DFT results

mBJ predicts that the neutral point defect Va_Ta (site 1 of 2) in ordered Na0.5Li0.5TaO3 (R3) (periodic cell with 40 atoms) has a net spin magnetic moment per cell of 1 μ_B and a maximum site-projected spin moment of 0.309 μ_B. DFT-LDA predicts that Br substituting for S (site 2 of 4) in W3MoS8 (Pmm2) (1 in 16) (remark: doubtful) has a net spin magnetic moment per cell of 0.001 μ_B and a maximum site-projected spin moment of 0.000 μ_B. DFT (PBE) gives the neutral point defect Va_N (site 3 of 4) in ordered Ge1.5Si1.5N4 (C2) (periodic cell with 28 atoms) a net spin magnetic moment per cell of 1 μ_B and a maximum site-projected spin moment of 0.196 μ_B. HSE06 hybrid DFT predicts that the neutral point defect Va_C in zincblende GeC (periodic cell with 32 atoms) (remark: doubtful) has a net spin magnetic moment per cell of 1.999 μ_B. DFT (PBEsol) predicts that the point defect Si_In (site 2 of 3) in ordered InP0.6As0.4 (I-4m2) (20% Si doping) (remark: doubtful) has a net spin magnetic moment per cell of 0.335 μ_B and a maximum site-projected spin moment of 0.089 μ_B. DFT (PBE) gives a neutral Ti vacancy in cubic SrTiO3 (Pm-3m) (40-atom cell) (remark: doubtful: the moment doesn't fit the electron count, so bands are partly filled on this k-mesh) a net spin magnetic moment per cell of 3.333 μ_B and a maximum site-projected spin moment of 0.400 μ_B. PBE0 predicts that the point defect As_Se (site 1 of 2) in MoSSe (P-6m2) (1 out of 12) (remark: doubtful) has a net spin magnetic moment per cell of 0.001 μ_B and a maximum site-projected spin moment of 0.001 μ_B. DFT (PBEsol) gives the neutral point defect Va_Ga (site 1 of 3) in InGa3Al2N6 (Pm) (periodic cell with 24 atoms) (remark: doubtful: two programs disagree under PBEsol) a net spin magnetic moment per cell of 2.999 μ_B. rVV10 gives the neutral point defect Va_Te (site 1 of 7) in ordered W0.25Mo0.75Se0.25Te1.75 (P3m1) (periodic cell with 36 atoms) a net spin magnetic moment per cell of 2 μ_B and a maximum site-projected spin moment of 0.536 μ_B. WC predicts that the point defect H_O (next to 1 Ti) in macedonite (PbTiO3) (16.7% H doping) (remark: doubtful: the moment doesn't fit the electron count, so bands are partly filled on this k-mesh) has a net spin magnetic moment per cell of 0.568 μ_B and a maximum site-projected spin moment of 0.239 μ_B. DFT-LDA predicts that the neutral point defect Va_Al in wurtzite AlN (P63mc) (periodic cell with 36 atoms) has a net spin magnetic moment per cell of 3 μ_B and a maximum site-projected spin moment of 0.669 μ_B. DFT (PBEsol) predicts that the neutral point defect Va_W in tetragonal WO3 (P4/nmm) (periodic cell with 32 atoms) (remark: doubtful: the cell isn't fully relaxed) has a net spin magnetic moment per cell of 4.171 μ_B and a maximum site-projected spin moment of 1.976 μ_B.